crystal, space group, method, result
rhombohedral Hf3SbS8, "R-3m, no. 166", r2SCAN+rVV10, Bader volume averaged over Hf sites 12.2 Å3; Bader volume averaged over Sb sites 16.3 Å3; Bader volume averaged over S sites 28.3 Å3
Ni5SnSi, P4/mmm, r²SCAN, Bader volume averaged over Ni sites 12.2 Å3; Bader volume averaged over Sn sites 15.1 Å3; Bader volume averaged over Si sites 10.6 Å3
monoclinic C17H12N2O3, "Cc, no. 9", r2SCAN+rVV10, Bader volume averaged over C sites 9.9 Å3; Bader volume averaged over H sites 5.3 Å3; Bader volume averaged over O sites 17.0 Å3; Bader volume averaged over N sites 14.6 Å3
V6RuGe, Pm-3, r²SCAN, Bader volume averaged over V sites 11.2 Å3; Bader volume averaged over Ru sites 20.5 Å3; Bader volume averaged over Ge sites 18.4 Å3
tetragonal Mn3MgTe4, "P-4m2, no. 115", r2SCAN+rVV10, Bader volume averaged over Mg sites 7.6 Å3; Bader volume averaged over Mn sites 17.2 Å3; Bader volume averaged over Te sites 48.2 Å3
monoclinic C14H8O2, "P2_1/c, no. 14", r2SCAN+rVV10, Bader volume averaged over C sites 9.9 Å3; Bader volume averaged over H sites 6.5 Å3; Bader volume averaged over O sites 13.9 Å3
orthorhombic Au10Pt2La, "Fmmm, no. 69", r²SCAN, Bader volume averaged over La sites 20.7 Å3; Bader volume averaged over Pt sites 17.5 Å3; Bader volume averaged over Au sites 19.1 Å3
orthorhombic IrY2As, "Amm2, no. 38", r²SCAN, Bader volume averaged over Y sites 15.2 Å3; Bader volume averaged over Ir sites 30.1 Å3; Bader volume averaged over As sites 27.2 Å3
Pd6AuGe, P4/mmm, r²SCAN, Bader volume averaged over Pd sites 15.1 Å3; Bader volume averaged over Au sites 17.6 Å3; Bader volume averaged over Ge sites 13.2 Å3
SiS2, P21/c, r2SCAN+rVV10, Bader volume averaged over Si sites 5.6 Å3; Bader volume averaged over S sites 33.0 Å3
tetragonal cerium niobate, -, r2SCAN+U, Bader volume averaged over Ce sites 16.8 Å3; Bader volume averaged over Nb sites 10.2 Å3; Bader volume averaged over O sites 14.0 Å3
C11H12CuMoN2O9P2, P-1, r2SCAN+rVV10, Bader volume averaged over N sites 12.5 Å3; Bader volume averaged over H sites 5.0 Å3; Bader volume averaged over Cu sites 10.2 Å3; Bader volume averaged over Mo sites 9.1 Å3; Bader volume averaged over C sites 10.6 Å3; Bader volume averaged over P sites 3.4 Å3
monoclinic HgLi2NaF8, "P2/m, no. 10", r²SCAN, Bader volume averaged over Na sites 8.3 Å3; Bader volume averaged over Li sites 3.0 Å3; Bader volume averaged over Hg sites 13.9 Å3; Bader volume averaged over F sites 15.2 Å3
tetragonal CoMoBaP2, "I-4m2, no. 119", r²SCAN, Bader volume averaged over Ba sites 25.8 Å3; Bader volume averaged over Mo sites 15.6 Å3; Bader volume averaged over Co sites 12.9 Å3; Bader volume averaged over P sites 22.5 Å3
rhombohedral Ni2Y2Se, "R-3m, no. 166", r²SCAN, Bader volume averaged over Y sites 15.7 Å3; Bader volume averaged over Ni sites 18.9 Å3; Bader volume averaged over Se sites 32.1 Å3
Mn6Sn2CN, P4/mmm, r²SCAN, Bader volume averaged over Mn sites 11.6 Å3; Bader volume averaged over Sn sites 23.6 Å3; Bader volume averaged over C sites 11.3 Å3; Bader volume averaged over N sites 10.7 Å3